First-principles data

| crystal | space group | theory | result |
|---|---|---|---|
| monoclinic MgO8V3Zn2 | C2/m, #12 | r2SCAN+U | shear modulus 48.1 GPa; Young's modulus (Y) 132 GPa; negative ratio of transverse to axial strain 0.38; mass per unit volume 4.93 g/cm^3; B 178 GPa; universal elastic anisotropy index 4.7 |
| tetragonal AuMg4Pt | P4/mmm, #123 | r2SCAN meta-GGA | magnesium electric field gradient (Vzz) -0.50 ×10²¹ V/m²; asymmetry parameter η of the Mg EFG tensor 0.70; Mg quadrupolar coupling magnitude 2.41 MHz; highest-frequency Mg NQR line 0.669 MHz |
| rhombohedral PaPu3Rb3S8 | R-3m, #166 | HSE06 hybrid DFT | theoretical Eg 1.62 eV |
| trigonal Bi2PdRh | P-3m1, #164 | r2SCAN meta-GGA | width of the photon-energy range with hyperbolic dispersion 0.00 eV; interband ε2 averaged over 800–2500 nm 42 |
| La2Cu4Zn3Al | P-4m2 | r2SCAN meta-GGA | spectral reflectance R(λ) at 450 nm 59 %; spectral reflectance R(λ) at 550 nm 62 %; spectral reflectance R(λ) at 633 nm 70 %; spectral reflectance R(λ) at 650 nm 70 % |
| tetragonal Fe2Sb | P4/nmm, #129 | r2SCAN + spin-orbit coupling | magnetic anisotropy energy density -2.19 MJ/m³; anisotropy energy E_ani -0.33 meV per magnetic atom |
| trigonal CoCrF6Na | P-31c, #163 | r2SCAN+U shifted to the HSE06 gap | refractive index in the long-wavelength limit 1.49; high-frequency dielectric constant 2.23; n(589 nm) 1.50; long-wavelength refractive-index anisotropy 0.043; birefringence (λ = 589 nm) 0.046; Abbe number (νd) 61 |
| FrLaNb2O7 | P4/mmm | r2SCAN meta-GGA | avg. Bader charge (Fr) 0.91 e; avg. Bader charge (La) 2.20 e; avg. Bader charge (Nb) 2.84 e; avg. Bader charge (O) -1.26 e |